Q: What does HSE06 give for CsTl$_{2}$Fe$_{3}$O$_{6}$ in P321?
A: The theoretical band gap is 3.36 eV.

Task: estimate the r²SCAN result for Fe$_{3}$Co$_{4}$Zn in P4/mbm.
Answer: theoretical band gap 0.00 eV

Q: What does HSE06 give for NbV3O10 in P-4m2?
A: The theoretical band gap is 2.61 eV.

Q: What does r²SCAN give for Mn$_{2}$GaB$_{2}$ in Cmmm?
A: The theoretical band gap is 0.00 eV.

Task: estimate the HSE06 result for BaSm2MnHPO2F2 in R3m (remark: 4f levels left out).
Answer: theoretical band gap 2.60 eV

Q: What does r²SCAN give for Ta$_{3}$Ge in P4$_{2}$/n?
A: The theoretical band gap is 0.00 eV.
In experiments on Ta3Ge (phase not stated), the band gap is 0 eV (a metal, no gap).

Q: What does r²SCAN give for Zr$_{8}$MnRu$_{3}$O$_{2}$ in R-3m?
A: The theoretical band gap is 0.00 eV.

Task: estimate the HSE06 result for K$_{2}$RuO$_{2}$ in P-42m.
Answer: theoretical band gap 3.14 eV

Q: What does r²SCAN+rVV10 give for Gd2IrO5 in C2/m (remark: without spin-orbit coupling)?
A: The theoretical band gap is 0.00 eV.

Q: What does HSE06 give for K2AgMg4Ga4NOF24 in Pm?
A: The theoretical band gap is 2.77 eV.

Task: estimate the r²SCAN+rVV10 result for ZrTaVO7 in P21/m.
Answer: theoretical band gap 3.52 eV

Task: estimate the HSE06 with spin-orbit coupling result for Tl$_{2}$Ti$_{2}$O$_{7}$ in Fd-3m.
Answer: theoretical band gap 0.64 eV

Task: estimate the HSE06 result for B$_{2}$O$_{3}$ in R-3c.
Answer: theoretical band gap 6.73 eV
As measured, B2O3 (amorphous) has an optical gap of 7.2 eV.

Task: estimate the HSE06 result for Sc2Ge2TeF13 in P21/c.
Answer: theoretical band gap 1.81 eV

Task: estimate the r²SCAN result for W$_{2}$MoN$_{5}$ in P6$_{3}$/mmc.
Answer: theoretical band gap 0.00 eV

Q: What does r²SCAN+U+rVV10 give for Co$_{3}$O$_{4}$ in Fd-3m?
A: The theoretical band gap is 2.37 eV.